HSE03 run on (001)-oriented orthorhombic RuRh₅Al₆ surface (space group Immm, orthorhombic), 12.6 Å thick finished: electron work function = 4.72 eV
r²SCAN run on Ta3Ru4Al (space group P4/mmm), (110) surface, 4.3 Å film finished: electron work function = 4.53 eV
PBEsol+D3(BJ) run on (11-20)-oriented rhombohedral CaMgAu₂ surface (space group R-3m, rhombohedral), 9.3 Å thick finished: electron work function = 3.73 eV
HSE06 run on (110)-oriented tetragonal Hf₂ZrC₃ surface (space group I4/mmm, tetragonal), 6.9 Å thick finished: electron work function = 3.81 eV
r²SCAN run on ScInO (space group R-3m), (10-11) surface, 8.9 Å film finished: electron work function = 3.64 eV
r2SCAN+SOC run on (110)-oriented tetragonal Nb₂VAu surface (space group P4/mmm, tetragonal), 11.4 Å thick finished: electron work function = 4.42 eV
vdW-DF3-opt2 run on (10-10)-oriented trigonal Y₃IrAg₂ surface (space group P-3m1, trigonal), 4.3 Å thick finished: electron work function = 3.35 eV
HSE06 run on NbMo₂Al₈, film, in (100) orientation,, around 14 Å in thickness, indices relative to the ordered structure's axes, outermost Al exchanged for Co finished: electron work function = 4.63 eV
HISS run on BaTeSe (space group Imm2), (100) surface, 8.7 Å film (remark: doubtful) finished: electron work function = 4.94 eV
v2-sregTM run on (10-11)-oriented rhombohedral Ca₄Au₂Ge surface (space group R-3m, rhombohedral), 12.9 Å thick finished: electron work function = 2.80 eV
HSE06 run on Fe4Rh5Zn (space group P4/mmm), (110) surface, 4.2 Å film finished: electron work function = 4.52 eV
r²SCAN run on (110)-oriented tetragonal CaLa₄Ag₅ surface (space group P4/mmm, tetragonal), 5.2 Å thick finished: electron work function = 2.79 eV
r²SCAN run on (010)-oriented monoclinic TiTaAl₂C₄ surface (space group C2/m, monoclinic), 7.7 Å thick finished: electron work function = 4.79 eV
r²SCAN run on (101)-oriented tetragonal Zr₂BiO₂ surface (space group I4/mmm, tetragonal), 10.6 Å thick finished: electron work function = 2.60 eV
r²SCAN run on (010)-oriented monoclinic Sc₆SiSe₃S₂ surface (space group C2/m, monoclinic), 11.2 Å thick finished: electron work function = 2.87 eV
HSE06 run on La₃PtTe₂, film, in (100) orientation,, film thickness ~9 Å, plane indexed on the ordered lattice (remark: doubtful: this k-mesh is coarse for a metal) finished: electron work function = 2.97 eV
r²SCAN run on SrCuSn₂, film, in (001) orientation,, thickness ~9 Å, Ge replacing the outermost Sn atoms finished: electron work function = 3.84 eV
LDA run on (110)-oriented monoclinic TiV₅ surface (space group C2/m, monoclinic), 14.5 Å thick finished: electron work function = 4.15 eV
WC run on (110)-oriented tetragonal PtAu surface (space group P4/nmm, tetragonal), 7.9 Å thick finished: electron work function = 5.31 eV
BEEF-vdW run on NbW6Mo5 (space group Immm), (001) surface, 6.7 Å film finished: electron work function = 4.94 eV
r2SCAN+D3(BJ)-ATM run on Zr2NbSe6, I substituting for Se (next to 1 Nb and 2 Zr) in a sheet, 1 in 18 (remark: doubtful) finished: electron work function = 5.00 eV
LDA run on (110)-oriented cubic CaLaCuGa surface (space group F-43m, cubic), 5.1 Å thick finished: electron work function = 3.16 eV
TM run on IrNiSi (space group P4/nmm), (001) surface, 11.9 Å film (remark: doubtful: the cell isn't fully relaxed) finished: electron work function = 5.20 eV
SG4 run on α-ZrSi (space group Pnma), (110) surface, 6.6 Å film finished: electron work function = 3.85 eV